formula; space group; lab value; functional; elastic shear modulus [GPa]; elastic modulus [GPa]; Poisson's ratio; theoretical density [g/cm3]; bulk modulus [GPa]; universal anisotropy index A^U
CH8N3O3P; P21; -; r2SCAN+rVV10; 7.6; 20.0; 0.32; 1.65; 14.2; 3.9
Ho2MgGe2; P4/mbm; -; DFT (r2SCAN); 63.8; 152; 0.19; 7.59; 81.0; 0.35
Mg4Se3S; Pmn21; -; r2SCAN+rVV10; 17.5; 47.4; 0.35; 3.03; 53.1; 0.06
Ge2Hf2Ru; P4/mbm, no. 127; -; DFT (r2SCAN); 82.9; 215; 0.30; 11.8; 174; 0.93
AuMoPd4; Pmmm, no. 47; -; DFT (r2SCAN); 74.5; 199; 0.33; 13; 201; 0.66
Ca2InZn6; P-3m1, no. 164; -; DFT (r2SCAN); 13.6; 37.9; 0.39; 5.60; 58.2; 22
NaNbS6; Cc; -; DFT (r2SCAN); 11.8; 30.4; 0.28; 2.95; 22.1; 1.4
Cu2Ga2Ni3; C2/m, no. 12; -; DFT (r2SCAN); 51.1; 139; 0.36; 8.99; 166; 5.2
C3H8O6P2Zn; P21/c, no. 14; -; r2SCAN+rVV10; 13.7; 35.2; 0.29; 2.34; 24.1; 1.9
MgNiRh2; P4/mmm, no. 123; -; DFT (r2SCAN); 72.7; 192; 0.32; 9.00; 175; 2.1
hexagonal close-packed elemental lead; -; "bulk modulus 46.63 GPa (hcp, high-pressure phase, extrapolated to zero pressure, diamond anvil XRD); Pb (Fm-3m): shear modulus 5.39 GPa (298 K), Young's modulus 16 GPa (thin rod), Poisson's ratio 0.45 (298 K), density 11350 kg/m³ (293 K)"; DFT (r2SCAN); 10.4; 29.0; 0.39; 11.1; 44.3; 0.50
ordered Hf0.5Zr0.5Fe; Fm-3m, no. 225; -; DFT (r2SCAN); 70.7; 181; 0.28; 10; 139; 0.54
YHfPd4Al2; P-6m2; -; DFT (r2SCAN); 44.5; 120; 0.35; 8.72; 132; 0.06
CeCsFS2; P21/m, no. 11; -; r2SCAN+rVV10; 9.4; 25.4; 0.35; 3.98; 25.7; 4.1
Au2Ga4Zr3; C2/m, no. 12; -; DFT (r2SCAN); 54.1; 142; 0.31; 9.67; 118; 2.1
Sc3IrC4; C2/m; -; DFT (r2SCAN); 132; 325; 0.23; 6.71; 199; 0.09
Ba3O7Sb2; I4/mmm, no. 139; -; DFT (r2SCAN); 55.9; 144; 0.29; 6.46; 113; 0.10
RhRu2; Cmcm, no. 63; -; DFT (r2SCAN); 166; 425; 0.28; 12.5; 319; 0.19
Cd3STe2; P3m1, no. 156; -; r2SCAN+rVV10; 14.0; 38.3; 0.36; 5.54; 47.0; 1.2
Ga2La5Zn; I4/mcm, no. 140; -; DFT (r2SCAN); 15.0; 39.8; 0.33; 6.23; 37.6; 0.91
barium tetragermanate (BaGe4O9); P321, no. 150; BaGe4O9 (hexagonal): density 5.09 g/cm³; DFT (r2SCAN); 49.1; 126; 0.29; 5.10; 98.8; 0.08
B14NiY4; P4/mnc, no. 128; -; DFT (r2SCAN); 163; 379; 0.16; 4.80; 187; 0.08
CuPdSb2; P-3m1, no. 164; -; DFT (r2SCAN); 28.7; 78.5; 0.37; 8.57; 98.4; 0.53
barium aluminum oxide (BaAl2O4); Pnma, no. 62; BaAl2O4 (P63): density 3.99 g/cm³; DFT (r2SCAN); 60.8; 158; 0.30; 5.15; 127; 2.9